Calculated properties

RS-DDH gives tetragonal Zr$_2$FePtSb$_2$ (I$\bar{4}$2d) a calculated widest gap near the Fermi level of 1.397 eV and a calculated gap between filled and empty levels of 1.397 eV.
r²SCAN predicts that monoclinic Rh$_3$Ni$_7$ (C2/m) (remark: doubtful) has an energy of formation of 0.01 eV per atom.
r²SCAN predicts that In on the Al site in orthorhombic LuAlO$_3$ (Imma) (1 in every 8 substituted) (remark: doubtful) has a substitution energy of 5.43 eV.
r²SCAN+SOC gives the (10$\bar{1}$0) face of hexagonal Sc$_8$Te (P$\bar{6}$2m) (21.7 Å thick layer) (remark: doubtful: it includes the strain energy of another functional's geometry) a surface energy of 1.40 J/m².
PET-OMat-S (machine-learned potential) gives rhombohedral Sc$_4$Ni$_2$ZnGa (R$\bar{3}$m) a volume of 17.4 Å³ per atom.
GGA-PBEsol predicts that rhombohedral Zr$_2$WTi$_2$C$_5$ (R3m) has a density of states within about 0.4 eV of the Fermi level of 0.265 states/eV per atom.
HSE06 gives the (110) face of cubic HfRhCuZn (F$\bar{4}$3m) (10.9 Å thick layer) a density of states within about 0.2 eV of the Fermi level of 0.553 states/eV per atom.
MS1 predicts that Ga on the Al site (site 4 of 4) in rhombohedral Al$_4$N$_2$PAs (R3m) (1 in every 16 substituted) has a density of states within about 0.4 eV of the Fermi level of 0.072 states/eV per atom.
MS0 predicts that the (100) face of tetragonal KNaLaNbO$_5$ (P4/nmm) (8.6 Å thick layer) (remark: doubtful: it includes the strain energy of another functional's geometry) has a surface energy of 0.82 J/m².
GGA-PBEsol predicts that the (100) face of orthorhombic CsRbPdSe$_2$ (Imm2) (7.6 Å thick layer) has an ionization potential of 2.78 eV.
HSE06 predicts that Rh substituting for Co in LaCo2 (Fd-3m) (25% Rh) has a density of states within about 0.4 eV of the Fermi level of 0.409 states/eV per atom, a spin polarisation near the Fermi level of -14.02 %, a net spin moment of the cell of 3.823 μB and a largest spin moment on one atom of 1.808 μB.
GGA-PBEsol gives cubic CoAlSi (F$\bar{4}$3m) a density of states within about 0.4 eV of the Fermi level of 0.647 states/eV per atom.
HSE06 predicts that the (10$\bar{1}$0) face of hexagonal Ni$_6$Zn$_2$Ge (P$\bar{6}$2m) (5.9 Å thick layer) has a density of states within about 0.2 eV of the Fermi level of 0.476 states/eV per atom.
r²SCAN+SOC predicts that La4SnAsS2 (P2/m) has a density of states within about 0.4 eV of the Fermi level of 0.330 states/eV per atom.
HSE06 gives the (100) face of orthorhombic RbKS (Pnma) (12.2 Å thick layer) a mean distance to the nearest neighbour of 3.207 Å, a distance between the film's outermost nuclei of 11.39 Å and a shortest distance between two atoms of 3.062 Å.
GGA-PBEsol gives monoclinic NaAgZnCdIn$_2$S$_6$ (Pm) a volume of 24.0 Å³ per atom.
r²SCAN gives a neutral La-on-Hf antisite in tetragonal LaHfRh$_2$ (P4/mmm) (relative to the pure elements, supercell of 32 atoms) a defect formation energy of 1.23 eV.
GGA-PBEsol gives As on the Si site (next to 3 Co and 6 Zr) in monoclinic ZrCoSi (P2$_1$/m) (1 in every 12 substituted) a substitution energy of -0.39 eV.
GGA-PBEsol gives the (0001) surface of TaRu3 (P63/mmc) (6.5 Å film) a density of states within about 0.2 eV of the Fermi level of 1.210 states/eV per atom.
evGW0@r²SCAN predicts that SnS2 (I41/amd) has a calculated widest gap near the Fermi level of 2.290 eV and a calculated gap between filled and empty levels of 2.290 eV. In the lab, SnS2 (P-3m1) shows a band gap of 2.28 eV (single crystal, p-type, halogen-free vapor transport, 5% excess sulfur).
HSE06 predicts that the (101) face of tetragonal LaIrSbO (P4/nmm) (7.6 Å thick layer) (remark: doubtful: it includes the strain energy of another functional's geometry) has a surface energy of 0.95 J/m².
r²SCAN+SOC gives the (010) face of orthorhombic HfRhSi (Pnma) (7.8 Å thick layer) a density of states within about 0.2 eV of the Fermi level of 0.770 states/eV per atom.
r²SCAN gives the (010) surface of Rb3Li2I5 (Immm) (9.1 Å film) an ionization potential of 5.49 eV.
r²SCAN gives tetragonal Na$_2$MnSnSe$_4$ (I$\bar{4}$) a lattice constant a of 6.772 Å and a lattice constant c of 10.18 Å.